{"formula": "α-cristobalite SiO2(101) with an F coverage of 4.9 nm⁻²", "case": "ligand transfer F* + SiCl2(CH3)2 → Cl* + SiFCl(CH3)2, which hands Cl to a top Si atom (originally bonded to 3 O and 1 F), A = 1.63 nm² per surface cell", "xc": "RPBE//r2SCAN+rVV10", "remark": "r2SCAN+rVV10 missed its lab check on barriers", "E_a from the adsorbed state [eV]": 2.09, "transition-state energy vs. reactants at infinite separation [eV]": 2.32, "reverse activation energy from the adsorbed products [eV]": 2.02, "effective activation energy E_a,eff (largest uphill climb from any state to a later one, desorption included) [eV]": 2.32}
{"formula": "P at a Σ = 5 (001) twist boundary in fcc Ir", "case": "replacing Ir at the most open boundary site, coverage of one solute atom per 0.74 nm²", "xc": "r²SCAN", "remark": "this method missed its lab check", "impurity segregation energy with respect to the substitutional position in bulk Ir (negative = attractive) [eV]": -0.79}
{"formula": "dissociative ionization channel e⁻ + Co(SiCl3)(CO)2 → Co(SiCl3)(CO)⁺ + CO + 2e⁻ (gas phase, rearranged cation)", "xc": "r2SCAN-D4//ωB97X-D3(BJ)", "remark": "not checked against measurements; a ground state's spin is unsure", "thermochemical threshold at 0 K [eV]": 8.67}
{"formula": "reaction H2* + Br* → HBr* + H* on Si-terminated hexagonal MoSi2(10-11)", "xc": "harmonic transition-state theory on rev-vdW-DF2", "remark": "this method missed its lab check on barriers; DFT didn't follow the whole path", "log10 of the site-normalized backward rate constant in s⁻¹ at unit coverages, 300 °C": 8.7}
{"formula": "wz-AlN containing Mg and Hf at overall cation-site fractions of 25% and 25%, with both dopants limited to every other (0001) cation layer", "case": "fully relaxed Al24Mg12Hf12N48 supercell, single-domain", "xc": "DFT-LDA", "remark": "the same calculation in r2SCAN+rVV10 missed its lab check", "d33 [pm/V]": 25.9, "d31 [pm/V]": -9.6, "d15 [pm/V]": -4.9, "effective piezoelectric coefficient d33,f of a clamped film along c [pm/V]": 12.71}
{"formula": "gaseous (1,5-cyclooctadiene)dimethylplatinum (PtMe2(cod))", "case": "C atom (bonded to H, 2 C and Pt; one of 4 alike), free gas-phase molecule", "xc": "RPBE ΔSCF on r2SCAN+rVV10 geometries", "remark": "its lab check passed, but lacked some of these elements", "E_B(C 1s) (E_vac = 0, calibrated to one experimental line) [eV]": 290.08, "ΔBE(C 1s) vs. gas-phase CH4 (reference C bonded to 4 H) [eV]": -0.76}
{"formula": "amorphous InGaZnO4", "case": "In atom (neighbours O at 2.05, 2.06, 2.15 and 2.26 Å; H at 1.87 Å; nearest metal Ga at 3.10 Å; 1.87 Å from the defect) at an O vacancy holding two H (charge +1; as two H on metals; the missing O was bonded to 2 In, 1 Ga and 1 Zn; nearest metals In at 2.1 Å, Zn at 2.2 Å, Ga at 2.3 Å, In at 2.7 Å and Zn at 3.1 Å)", "xc": "HSE06 on r2SCAN geometries", "remark": "a learned potential made the glass; the structure isn't a minimum in HSE06; this method's Ga and In couplings were 30 to 70% too small in two measured radicals; the isotropic part lacks core polarization; this form is never the stable one in HSE06", "A_iso(¹¹⁵In) [MHz]": 77.4, "smallest-magnitude principal value of the ¹¹⁵In hyperfine tensor [MHz]": 71.3, "middle eigenvalue of the In-115 hyperfine matrix (ordered by magnitude) [MHz]": 71.5, "principal value of A(¹¹⁵In) with the largest magnitude [MHz]": 89.6}
{"formula": "loss of one H atom from adsorbed CHCNCH to the Al/Ir-terminated IrAl(110) surface, leaving CHCNC* and H*", "xc": "r2SCAN+rVV10//rev-vdW-DF2", "remark": "the same calculation in rev-vdW-DF2 missed its lab check", "barrier height from the adsorbed reactant to the transition state [eV]": 1.27}